## tetragonal PbMnAg2S4 (I-42m, no. 121)
PBEsol results
lowest optical phonon at the zone centre (negative if imaginary): 32.39 cm⁻¹

## tetragonal ScSr2O3Cl (P4/nmm, no. 129), +3% [110] uniaxial strain
PBEsol results
energy relative to the unstrained cell: 7.094 meV/atom
uniaxial stress, positive in tension: 4.577 GPa

## monoclinic LaFCl2 (C2/c, no. 15), with the lattice vectors of TbFCl2
TASK results
theoretical band gap: 6.2 eV

## tetragonal Sn3Ge2C (I-4m2, no. 119), -2% [001] uniaxial strain
HSE06 results
lowest optical phonon at the zone centre (negative if imaginary): 51.55 cm⁻¹

## orthorhombic TaTi3O7 (C2221, no. 20)
SevenNet-l3i5 (machine-learned potential) results
volume: 11 Å³ per atom

## tetragonal Cd2La3 (I4/mmm, no. 139)
PBEsol results
remark: without LO-TO splitting
highest zone-center phonon frequency: 106 cm⁻¹

## hexagonal Al2GaLa2Ge (P-6m2, no. 187)
HSE06 results
elastic constant C33: 105.0 GPa
elastic constant C44: 64.74 GPa
Poisson's ratio (Hill average): 0.183
longitudinal speed of sound in a polycrystal: 5.276 km/s
transverse speed of sound in a polycrystal: 3.287 km/s
elastic Debye temperature: 374.1 K

## tetragonal Pt3SrP (I4mm, no. 107)
BEEF-vdW results
density of states within about 0.2 eV of the Fermi level: 0.765 states/eV per atom

## Fe2Pd3Zn (P4/mmm)
HSEsol results
remark: doubtful: the run may have ended in a false, metastable or unconverged electronic or spin state
lowest optical phonon at the zone centre (negative if imaginary): -251.2 cm⁻¹

## tetragonal ZnHg2Cd2S5 (I-4m2, no. 119)
r2SCAN results
lattice constant a: 4.081 Å
lattice constant c: 29.24 Å
density: 5.808 g/cm³
mean distance to the nearest neighbour: 2.491 Å

## FrKF2 (R-3m), -2.4% biaxial strain in the (0001) plane
r2SCAN+SOC results
energy relative to the unstrained cell: 3.998 meV/atom
mean in-plane stress, positive in tension: -1.157 GPa

## Sr4CaS5 (I4/mmm)
rSCAN results
remark: doubtful: it includes the strain energy of another functional's geometry
formation energy: -2.4 eV per atom

## orthorhombic ScGdO3, -1% [001] uniaxial strain
PBEsol results
largest spin moment on one atom: 6.848 μB
energy relative to the unstrained cell: 0.825 meV/atom
uniaxial stress, positive in tension: -2.123 GPa

## SrRh2B2N (I4/mmm)
PBEsol results
volume: 12 Å³ per atom

## orthorhombic CoB (Pnma, no. 62), -1.6% (001) biaxial strain
MACE-MPA-0 (machine-learned potential) results
lowest optical phonon at the zone centre (negative if imaginary): 194.4 cm⁻¹

## monoclinic SnCaBaF8 (Cm, no. 8)
r2SCAN results
mean distance from Ca to its 8 nearest neighbours: 2.430 Å
mean distance from Ba to its 8 nearest neighbours: 2.650 Å